Simulation summary

Task: estimate the DFT (r2SCAN) result for SnY4SeS2 [P2/m].
Answer: imaginary part of the interband dielectric function at 3 eV 7.9 and imaginary part of the interband dielectric function at 5 eV 5.7

Q: What does DFT (r2SCAN) give for ZnAuLa [Pnma]?
A: The imaginary part of the interband dielectric function at 3 eV is 7.9 and the imaginary part of the interband dielectric function at 5 eV is 7.1.

Q: What does DFT (r2SCAN) give for HfGe2 [P6222]?
A: The imaginary part of the interband dielectric function at 0.5 eV is 58, the imaginary part of the interband dielectric function at 0.75 eV is 29, the imaginary part of the interband dielectric function at 1 eV is 32, the imaginary part of the interband dielectric function at 1.25 eV is 33, the imaginary part of the interband dielectric function at 1.5 eV is 32 and the imaginary part of the interband dielectric function at 2 eV is 31.

Q: What does DFT (r2SCAN) give for PtNbTi2N [P4/mmm]?
A: The imaginary part of the interband dielectric function at 0.5 eV is 40, the imaginary part of the interband dielectric function at 0.75 eV is 48, the imaginary part of the interband dielectric function at 1 eV is 38, the imaginary part of the interband dielectric function at 1.25 eV is 31, the imaginary part of the interband dielectric function at 1.5 eV is 28 and the imaginary part of the interband dielectric function at 2 eV is 23.

Task: estimate the DFT (r2SCAN) result for Zr2Pd9Au [P4/mmm].
Answer: imaginary part of the interband dielectric function at 0.5 eV 38, imaginary part of the interband dielectric function at 0.75 eV 31, imaginary part of the interband dielectric function at 1 eV 25, imaginary part of the interband dielectric function at 1.25 eV 15, imaginary part of the interband dielectric function at 1.5 eV 16 and imaginary part of the interband dielectric function at 2 eV 39

Task: estimate the DFT (r2SCAN) result for Zn15Ni2Y2 [R-3m].
Answer: imaginary part of the interband dielectric function at 3 eV 14 and imaginary part of the interband dielectric function at 5 eV 7.9

Q: What does DFT (r2SCAN) give for Pt5Pd3 [P4/mmm]?
A: The imaginary part of the interband dielectric function at 0.5 eV is 101, the imaginary part of the interband dielectric function at 0.75 eV is 66, the imaginary part of the interband dielectric function at 1 eV is 47, the imaginary part of the interband dielectric function at 1.25 eV is 38, the imaginary part of the interband dielectric function at 1.5 eV is 31 and the imaginary part of the interband dielectric function at 2 eV is 20.

Task: estimate the DFT (r2SCAN) result for HfPd14Cu [P4/mmm].
Answer: imaginary part of the interband dielectric function at 3 eV 13 and imaginary part of the interband dielectric function at 5 eV 6.5

Task: estimate the DFT (r2SCAN) result for NaAmS2 [R-3m].
Answer: imaginary part of the interband dielectric function at 3 eV 2.8 and imaginary part of the interband dielectric function at 5 eV 4.9

Q: What does DFT (r2SCAN) give for Ga2Zn2Ag7 [Imm2]?
A: The imaginary part of the interband dielectric function at 3 eV is 8.7 and the imaginary part of the interband dielectric function at 5 eV is 3.1.

Q: What does DFT (r2SCAN) give for YSc2MgPd4 [R-3m]?
A: The imaginary part of the interband dielectric function at 0.5 eV is 72, the imaginary part of the interband dielectric function at 0.75 eV is 42, the imaginary part of the interband dielectric function at 1 eV is 18, the imaginary part of the interband dielectric function at 1.25 eV is 13, the imaginary part of the interband dielectric function at 1.5 eV is 8.3 and the imaginary part of the interband dielectric function at 2 eV is 6.0.

Task: estimate the DFT (r2SCAN) result for Au3Ba4 [R-3m].
Answer: imaginary part of the interband dielectric function at 3 eV 2.4 and imaginary part of the interband dielectric function at 5 eV 5.8

Task: estimate the DFT (r2SCAN) result for Ga2RuSc [Fm-3m].
Answer: imaginary part of the interband dielectric function at 0.5 eV 51, imaginary part of the interband dielectric function at 0.75 eV 23, imaginary part of the interband dielectric function at 1 eV 10, imaginary part of the interband dielectric function at 1.25 eV 10, imaginary part of the interband dielectric function at 1.5 eV 13 and imaginary part of the interband dielectric function at 2 eV 16

Task: estimate the DFT (r2SCAN) result for Zn2AgTi [Fm-3m].
Answer: imaginary part of the interband dielectric function at 0.5 eV 70, imaginary part of the interband dielectric function at 0.75 eV 28, imaginary part of the interband dielectric function at 1 eV 29, imaginary part of the interband dielectric function at 1.25 eV 24, imaginary part of the interband dielectric function at 1.5 eV 21 and imaginary part of the interband dielectric function at 2 eV 16

Q: What does DFT (r2SCAN) give for GaZn2Hf2 [Cmmm]?
A: The imaginary part of the interband dielectric function at 3 eV is 16 and the imaginary part of the interband dielectric function at 5 eV is 11.

Task: estimate the r²SCAN+rVV10 result for Bi2In5Te [Cm].
Answer: imaginary part of the interband dielectric function at 3 eV 13 and imaginary part of the interband dielectric function at 5 eV 3.8

Task: estimate the DFT (r2SCAN) result for Sc4BBi2 [I4/mmm].
Answer: imaginary part of the interband dielectric function at 3 eV 16 and imaginary part of the interband dielectric function at 5 eV 8.7

Q: What does DFT (r2SCAN) give for ZnIrCa [Imma]?
A: The imaginary part of the interband dielectric function at 0.5 eV is 73, the imaginary part of the interband dielectric function at 0.75 eV is 46, the imaginary part of the interband dielectric function at 1 eV is 32, the imaginary part of the interband dielectric function at 1.25 eV is 26, the imaginary part of the interband dielectric function at 1.5 eV is 24 and the imaginary part of the interband dielectric function at 2 eV is 16.

Task: estimate the DFT (r2SCAN) result for Sn3In4Mg [Immm].
Answer: imaginary part of the interband dielectric function at 3 eV 7.1 and imaginary part of the interband dielectric function at 5 eV 1.6

Q: What does DFT (r2SCAN) give for PtTi3O [Cmcm]?
A: The imaginary part of the interband dielectric function at 0.5 eV is 76, the imaginary part of the interband dielectric function at 0.75 eV is 57, the imaginary part of the interband dielectric function at 1 eV is 38, the imaginary part of the interband dielectric function at 1.25 eV is 34, the imaginary part of the interband dielectric function at 1.5 eV is 32 and the imaginary part of the interband dielectric function at 2 eV is 24.

Q: What does r²SCAN+rVV10 give for MoNb2Te6 [C2/m]?
A: The imaginary part of the interband dielectric function at 3 eV is 12 and the imaginary part of the interband dielectric function at 5 eV is 9.6.

Q: What does DFT (r2SCAN) give for SnPdAg2 [F-43m]?
A: The imaginary part of the interband dielectric function at 3 eV is 12 and the imaginary part of the interband dielectric function at 5 eV is 6.1.

Q: What does DFT (r2SCAN) give for Y6GaSe2S3 [C2/m]?
A: The imaginary part of the interband dielectric function at 3 eV is 5.7 and the imaginary part of the interband dielectric function at 5 eV is 5.2.

Task: estimate the DFT (r2SCAN) result for Ga3Pt4MgCa2 [P-4m2].
Answer: imaginary part of the interband dielectric function at 3 eV 7.8 and imaginary part of the interband dielectric function at 5 eV 5.6